DFT results

Within r2SCAN ΔSCF, a pair made of a substitutional C atom and an interstitial H atom in silicon (charge -1, atom: C with 1 H at 1.14 Å and 3 Si at 1.95 to 1.96 Å, part of the defect) (remark: such values missed their lab check; one k-point can split like atoms by about 0.3 eV) is found to have a core-level C 1s binding-energy shift (relative to C on Si's site at charge 0) of -1.12 eV, an initial-state part of the C 1s shift (relative to C on Si's site at charge 0) of -1.26 eV and a final-state (screening) part of the C 1s shift (relative to C on Si's site at charge 0) of 0.14 eV. The reaction HfCpCl3 → Hf(C5H5)Cl2* + Cl* (HfCpCl3 = trichloro(cyclopentadienyl)hafnium) at a full inhibitor layer of acetylacetone (enol) (bound by Hacac → C5H7O2* + ½ H2; 2.5 per nm²) on bare (0001) face of ruthenium (slab cell with a surface area of 1.57 nm²) was studied in optB88-vdW//r2SCAN+rVV10 (remark: not checked against measurements; the inhibitors move aside, over an unknown barrier; the top may be a constrained point on the way into the layer), where its transition-state energy (relative to the separated reactants) equals 0.34 eV and its shift of the transition-state energy by the inhibitor (inhibited less uninhibited surface, each at its best site) equals 2.63 eV. Within r2SCAN, Zn solute atom at the [1-10]-axis Σ3 symmetric tilt CSL boundary on the (112) plane of bcc Mo (one impurity atom per 0.73 nm²) (remark: not checked against measurements) is found to have a free-surface segregation energy from a substitutional site in bulk Mo (negative if bound) (solute at its most stable site on either fracture surface) of -1.20 eV. Within transition-state theory on r2SCAN+rVV10, the reaction MoF6 → MoF5* + F* on bare (111) face of platinum (cell footprint 1.07 nm², gas pressure set to 10 Pa) (remark: this method missed its lab check on sticking probabilities; a higher saddle may lie on the way; a structure isn't fully relaxed; its electronic state is in doubt) is found to have a Arrhenius activation energy of the reaction from the adsorbed state (250 °C) of 0.87 eV, a log10 of the prefactor of the reaction from the adsorbed state in s⁻¹ (250 °C) of 12.8, a log10 of the rate constant of the reaction from the adsorbed state in s⁻¹ (250 °C) of 4.4 and a log10 of the forward rate per site in s⁻¹, ignoring the reverse reaction (250 °C) of -1.2. GaMe3 adsorbed on TiN(111), with a full layer of NH in the places of the next N (coverage 1.08 per nm², intact) was studied in vdW-DF2 (remark: not checked against measurements; an idealized termination), where its adsorption energy (negative if bound) equals -0.51 eV. Within B3LYP-D4/C-PCM with 12 explicit outer waters, aqueous-phase HBr (singlet) (remark: a species often fell apart among outer waters) is found to have a number of hydrogen bonds donated to the outer waters of 0.00 and a number of hydrogen bonds accepted from the outer waters of 0.00. gaseous Pt(CO)3(PMe3) was studied in PBE0-D3(BJ), where its Pt-C distance (centre to ligand) equals 1.926 Å, its Pt-P distance (centre to ligand) equals 2.344 Å, its intrinsic atomic orbital charge on the central Pt equals 0.71 e and its Bader charge on the central Pt equals 0.12 e. Within ωB97M-V//ωB97X-D3(BJ), the gas-phase dissociative ionization e⁻ + AuMe2 → AuMe⁺ + CH3 + 2 e⁻ (remark: not checked against measurements) is found to have a thermochemical threshold energy at 0 K of 10.28 eV. Within HISS, a near-interfacial N-DB (backed by 2 Si, F added) in the Si3N4/Si(001) stack (0.6 angstroms inside the Si3N4 (amorphous) from interface 2) (remark: one site in one model; the site was built around H, so may be tight; a lower structure may be missing; not checked against measurements) is found to have a binding energy (positive if bound) relative to a free F atom (Fermi level at the VBM of Si) of 1.03 eV, a binding energy (positive if bound) relative to a free F atom (Fermi level at mid-gap of Si) of 0.33 eV and a binding energy (positive if bound) relative to a free F atom (Fermi level at the CBM of Si) of -0.37 eV. Within DD-r2SCAN, a pair made of F on the C site and a C-site vacancy in 4H-silicon carbide (lowest formation energy configuration for each q) (remark: not checked against measurements) is found to have a transition level above valence band (0/-1) of 2.43 eV, a pressure coefficient of the transition level's height above the valence band (0/-1) of -1 meV/GPa and a pressure coefficient of the transition level's depth below the conduction band (0/-1) of 4 meV/GPa. aqueous [Cu(C2H2N3)(H2O)4]⁺ (square pyramidal, doublet, ligand bound by 1 ring N; ligand, in any protonation state: 1,2,3-triazole) was studied in B3LYP-D4/C-PCM with no outer waters, where its bond length from Cu to the ligand's ring N equals 1.937 Å, its shortest bond length from Cu to water equals 2.004 Å and its longest bond length from Cu to water equals 2.261 Å. Within B2GP-PLYP-D3(BJ)//ωB97X-D3(BJ), gaseous RhMeCl (name: chloro(methyl)rhodium) (remark: not checked against measurements) is found to have a vertical ionization energy of 8.94 eV, an adiabatic ionization energy of 8.76 eV, a vertical electron affinity of 1.68 eV, an adiabatic electron affinity of 2.09 eV and an anion vertical detachment energy of 2.80 eV. Within LAK on r2SCAN geometries, an In atom (bonded to 6 O; to 5 O without the defect; 3.40 Å from the defect) at an O vacancy (charge +2; the missing O was bonded to 3 In and 1 Zn; nearest metals In at 2.3 Å, In at 2.7 Å, Zn at 2.7 Å, In at 2.8 Å and In at 3.4 Å) in amorphous In-Ga-Zn oxide (In:Ga:Zn = 5:1:3) (remark: such values missed their lab check, which had only other elements; a learned potential made the glass; includes a lasting rearrangement of the glass) is found to have a quadrupole coupling C_Q of ¹¹⁵In of -323 MHz. Within r2SCAN+rVV10, the etch step (*O)3Si(OCH3) + HCl(g) → (*O)3SiCl + CH3OH(g) (HCl replacing OCH3) on α-cristobalite SiO2(101) with 4.9 single silanols per nm² (1.63 nm² cell) is found to have a length of the new Si-Cl bond in the product of 2.04 Å. Within TASK on r2SCAN geometries, β-phase Ga2O3 (C2/m) at a doping level of 1.6×10²¹ cm⁻³ (Si substituting for 4.17% of the Ga atoms) (neutral dopant in a periodic supercell, site coordinated by 4 O, undoped r2SCAN lattice parameters, Cs site symmetry, without SOC) (remark: not checked against measurements) is found to have a shift of the valence band edge on doping (aligned at the host's cores) of -0.045 eV, a spectral weight kept by the valence band edge of 93 %, a share of the valence band edge on Si of 0.0 %, a shift of the conduction band edge on doping (aligned at the host's cores) of -0.087 eV, a spectral weight kept by the conduction band edge of 99 % and a share of the conduction band edge on Si of 1.0 %. Within transition-state theory on optB88-vdW//r2SCAN+rVV10, dicarbonyl(methylcyclopentadienyl)(nitrosyl)molybdenum adsorbed on a full inhibitor layer of (dimethylamino)trimethylsilane (bound by SiMe3(NMe2) → SiC5H14N* + ½ H2; 2.0 per nm²) on bare W(110) (1.48 nm² cell) (remark: not checked against measurements; with estimated vibrations) is found to have a log10 of the rate constant of molecular desorption in s⁻¹ (150 °C) of 10.0, a log10 of the rate constant of molecular desorption in s⁻¹ (250 °C) of 11.5 and a log10 of the rate constant of molecular desorption in s⁻¹ (350 °C) of 12.6.